Computed values

| formula | space group | theory | result | measured |
|---|---|---|---|---|
| orthorhombic BeRe2Si3 | C222 | r2SCAN | formation energy from the elements -0.37 eV/atom | - |
| Li3VO4 | Cmcm | r2SCAN | net magnetization 0.00 μB/atom | - |
| orthorhombic BaCo2S3 | Cmcm | HSE06 | computed bandgap 2.06 eV | - |
| MnB4 | Immm | r2SCAN | net magnetization 0.00 μB/atom | - |
| SbSI | Pnma | HSE06 | computed Eg (direct) 2.47 eV | smallest direct gap = 1.88 eV (paraelectric, along c, 298 K, E parallel to c, absorption edge) |
| beta-Y2Si2O7 | C2/m | HSE06 | computed Eg (direct) 6.63 eV; D_calc 4.01 g/cm³; energy relative to the most stable decomposition products -21 meV/atom | density = 4.02 g/cm³ (β, theoretical (X-ray) density) |
| monoclinic BeO4W | P21/c | r2SCAN | formation energy from the elements -2.49 eV/atom | - |
| monoclinic Ba2I2P | C2/m | r²SCAN+rVV10 | D_calc 4.51 g/cm³; crystal binding energy relative to isolated atoms 3.91 eV/atom | - |